Computed values

In the lab, BeTe (F-43m) shows a refractive index of 2.65 (at 589 nm). When wurtzite BeTe is calculated with r2SCAN shifted to the HSE06 gap+SOC, the ordinary index n_o at 589 nm (E ⊥ c) is 2.74 and the refractive index n in the crystallographic c direction at λ = 589 nm is 2.78.

When HgRu(SO4)2 (P-1) is calculated with r2SCAN shifted to the HSE06 gap, the refractive index at 12° from [001] at a wavelength of 589 nm is 0.94, the refractive index at 589 nm in a direction 42° from the a axis is 1.21 and the n(589 nm) at 18° from the b axis is 1.77.

When CdHoRbBr6 (P-31c) is calculated with r2SCAN+rVV10 shifted to the HSE06 gap, the ordinary index n_o at 589 nm (E ⊥ c) is 1.83 and the refractive index n in the crystallographic c direction at λ = 589 nm is 1.81.

We ran r2SCAN+rVV10 shifted to the HSE06 gap on ZnCs4H6 (Cm) and found that its refractive index at 4° from [001] at a wavelength of 589 nm is 1.77, its b-axis refractive index at 589 nm is 1.78 and its index of refraction at 589 nm approximately perpendicular to the bc-plane is 1.81.